First-principles data

| Crystal | System | Theory | Remark | Initial-state Ga 1s binding-energy shift (relative to its element's mean in the defect-free film) [eV] | Initial-state Ga 1s binding-energy shift (relative to the same atom without the defect) [eV] |
|---|---|---|---|---|---|
| amorphous InGaZnO4 of low density (5.24 g/cm³) | Ga atom (bonded to 4 O; 2.73 Å from the defect) at interstitial H (charge -1; as H on metal; nearest metals Ga at 1.6 Å, In at 2.7 Å, Ga at 2.7 Å, Ga at 2.9 Å and Zn at 2.9 Å) | r2SCAN meta-GGA | not checked against measurements; a learned potential made the glass; usually not the lowest form at this charge; without the cell's charged background, about 0.2 eV higher per unit of positive charge; with the core hole its sign may differ | 0.46 | -0.08 |